compound	system	functional	remark	¹⁷O quadrupole coupling constant (C_Q) [MHz]
a-InGaZnO4 cooled at a rate of 3 × 10¹² K/s	O atom (bonded to 1 In and 2 Ga; 3.10 Å from the defect) at an O vacancy holding one H (charge +1; as H on metal; the missing O was bonded to 3 In and 1 Zn; nearest metals Zn at 2.0 Å, In at 2.0 Å, In at 2.7 Å, In at 3.1 Å and Ga at 3.3 Å)	LAK on r2SCAN geometries	such values missed their lab check; a learned potential made the glass	4.01